Within r²SCAN, MgZnBe2Se4 (space group I-4) is found to have a density ρ of 4.278 g cm⁻³, an average nearest-neighbor distance of 2.314 Å, a cell length a of 5.534 Å, a c-axis length of 10.74 Å, a mean Mg–neighbor distance (4 nearest neighbors) of 2.541 Å and a mean Zn–neighbor distance (4 nearest neighbors) of 2.467 Å. FrInSe2 (space group R-3m) was studied in GGA-PBEsol, where its effective mass of electrons equals 0.10 m₀.